DFT results

| Crystal | Case | Method | O–Si distance of closest approach in the simulation cell [Å] | Minimum Si–Si distance reached in the cell [Å] |
|---|---|---|---|---|
| Si2N2O | recoiling Si atom, sinoite structure, axes c < b < a, bonded to 3 N and 1 O, 200-atom cell at 0 K, kicked along [-0.32 1 -0.84], 36° from pointing at a bonded neighbour, on a line that passes 1.0 Å from the O atom 3.6 Å ahead, one trajectory after a recoil of 61.6 eV | r2SCAN molecular dynamics | 1.38 | 1.74 |